DFT results

* aluminum nitride, H interstitial migration, path: the lowest for long-range travel within one plane, charge +1: HSE06 (remark: a rival form or path lies close; not checked against measurements) ΔP_min, lowest principal value of the transition-state elastic dipole tensor less the orientational average of the ground-state one (P > 0 for expansion) -11.9 eV, intermediate principal value of the saddle-point elastic dipole tensor relative to the orientation-averaged ground state (positive = expansive) -2.7 eV, ΔP_max, largest principal elastic dipole of the transition state after subtracting the orientation-averaged ground-state dipole (positive for dilatation of the crystal) -1.2 eV